Simulation summary

DFT (PBEsol) gives titanium gallium tin germanide (Ti4Ga2Sn3Ge3) (space group Cm, monoclinic) an energy of formation of -0.39 eV/atom. r2SCAN meta-GGA predicts that Ni5Cu2Au2 intermetallic (space group Immm, orthorhombic) (remark: doubtful: it includes the strain energy of another functional's geometry) has an energy of formation of 0.08 eV/atom. rVV10 gives AuSb2S2 (space group P21/m, monoclinic) an energy of formation of -0.23 eV/atom. MACE-MPA-0 (machine-learned potential) gives ordered Hg0.75Zn0.25S (space group Cm, monoclinic) an energy of formation of -0.29 eV/atom. GAM predicts that Hf5Ru4Ni intermetallic (space group P4/mmm, tetragonal) (remark: doubtful: it includes the strain energy of another functional's geometry) has an energy of formation of -0.65 eV/atom. r2SCAN meta-GGA predicts that barium palladium germanide (BaPdGe2) (space group R-3m, rhombohedral) has an energy of formation of -0.67 eV/atom. r2SCAN meta-GGA predicts that Hf2TiN2O3 (space group Amm2, orthorhombic) has an energy of formation of -2.92 eV/atom. PBEsol+SOC gives Ca3Nb3Ir6AlZn2 (space group F222) an energy of formation of -0.41 eV/atom. DFT-LDA predicts that Be2Cu4SiGeSe8 (space group Imm2, orthorhombic) (remark: doubtful: it includes the strain energy of another functional's geometry) has an energy of formation of -0.33 eV/atom. r2SCAN+D3(BJ)+SOC predicts that Zn4Hg4TeSSe6 (space group Pm, monoclinic) (remark: doubtful: it includes the strain energy of another functional's geometry) has an energy of formation of -0.49 eV/atom. HSE06 hybrid DFT gives calcium vanadium oxide (CaV3O8) (space group C2/m, monoclinic) (remark: doubtful: it includes the strain energy of another functional's geometry) an energy of formation of -2.65 eV/atom. HSE06 hybrid DFT gives Co2AuSn4 intermetallic (space group R-3m, rhombohedral) (remark: doubtful: it includes the strain energy of another functional's geometry) an energy of formation of 0.07 eV/atom. r2SCAN meta-GGA predicts that CoPt2Ni2 intermetallic (space group R3m, rhombohedral) has an energy of formation of 0.01 eV/atom. PET-OMAD-S (machine-learned potential) predicts that In2Al4N3P3 (space group Cm, monoclinic) has an energy of formation of -0.35 eV/atom. DFT-LDA gives Ti2Ni intermetallic (space group Fd-3m, cubic) (remark: doubtful: it includes the strain energy of another functional's geometry) an energy of formation of -0.27 eV/atom. When Ti2Ni (Fd-3m) is measured, the formation enthalpy is -20 kcal/mol (298 K). r2SCAN+rVV10 predicts that titanium vanadium oxide (TiVO4) (space group Pmma, orthorhombic) (remark: doubtful: it includes the strain energy of another functional's geometry) has an energy of formation of -2.99 eV/atom.